Computed values

## W in Im-3m, solute Mo on the (110) surface, unreconstructed, with the step along [1-11], on the vicinal (5 4 -1) surface with terraces 11.6 Å wide, one Mo per 8.2 Å of step, with Mo attached to the step as an adatom
PBEsol results
Mo site moment, m(Mo): 0.0 μB